DFT results

DFT (r2SCAN) gives HfZrSi [P-62m] a colour CIELAB (L*) of 81, a colour CIELAB (a*) of -5, a colour CIELAB (b*) of 19 and a colour CIELAB (C*) of 20.

r2SCAN+rVV10 gives BaZnBi3 [Pmn21] a unscreened plasma energy of free electrons of 3.41 eV, a least unscreened plasma energy over polarisations of 2.78 eV, a lowest plasmon of 10.76 eV, a plasmonic quality −ε1/ε2 at 633 nm of 0.16, a sunlight absorbed by an opaque piece of 42 % and a daylight through a 10 nm film of 28 %.

DFT (r2SCAN) predicts that AgMnIrO6 [P-31c] has a resistivity times mean free path along worst axis of 46.5 ×10⁻¹⁶ Ω m² and a spin polarisation of current of -71 %.

DFT (r2SCAN) gives La4Rh3 [I-43d] an interband ε2 (3 eV) of 17 and an interband ε2 (5 eV) of 7.5.